r2SCAN meta-GGA gives Pd<sub>4</sub>Si (I4/m, #87) a total magnetic moment per atom of 0.00 μ_B/atom.

HSE06 hybrid DFT gives CeBa<sub>6</sub>O<sub>8</sub> (Fm-3m, #225) a lattice thermal conductivity along the a axis at room temperature from the Boltzmann transport equation with HSE06 of 1.60 W/(m·K), a b-axis lattice thermal conductivity at room temperature (HSE06, phonon BTE) of 1.60 W/(m·K), a HSE06 lattice thermal conductivity κ<sub>lat</sub> in the c direction at room temperature from the phonon Boltzmann equation of 1.60 W/(m·K), a HSE06 BTE mean free path Λ<sub>50</sub> at 50% thermal conductivity accumulation at room temperature of 5.1 nm, a Tr(κ<sub>L</sub>)/3 of the isotope-pure crystal at room temperature from the phonon Boltzmann equation with HSE06 of 1.60 W/(m·K) and a fractional four-phonon scattering rate Γ<sub>4</sub>/Γ<sub>tot</sub> of heat-carrying phonons at room temperature from the HSE06 Boltzmann transport equation (BTE) of 16.3 %.

r2SCAN, from the optical spectrum predicts that Zr5Te6 (P-3m1) has a ħω_p (Drude) of 1.49 eV.

Boltzmann equation in r2SCAN gives AuZnRbS<sub>2</sub> (Cmme, #67) a proportion of κ<sub>L</sub> due to wave-like phonon tunnelling at room temperature (Boltzmann equation, r2SCAN) of 11.37 %, a r2SCAN anisotropy ratio (max/min) of the lattice thermal conductivity κ<sub>L</sub> at room temperature of 2.82, a r2SCAN phonon thermal conductivity κ<sub>ph</sub> in the direction of poorest heat conduction at room temperature of 0.43 W/(m·K), a r2SCAN average phonon linewidth-to-frequency ratio at room temperature of 3.6 % and an average κ<sub>L</sub> at room temperature (BTE, r2SCAN) of 0.92 W/(m·K).

DFT (PBEsol) gives TiHfN (P3m1, #156) a total magnetic moment per atom of 0.00 μ_B/atom.

r2SCAN+rVV10 predicts that InNbHf<sub>2</sub> (Cmcm, #63) has a formation energy of -0.18 eV/atom.

r2SCAN, for the best-conducting or the mean polarisation gives AlFe<sub>2</sub>Er (P6<sub>3</sub>/mmc, #194) (remark: above a zero of ε1 at 0.35 eV that is too damped to count) a lowest plasmon energy (best-conducting or mean polarization) of 16.06 eV.

r2SCAN meta-GGA gives BaHfN2 (P4/nmm) a formation energy of -1.57 eV/atom.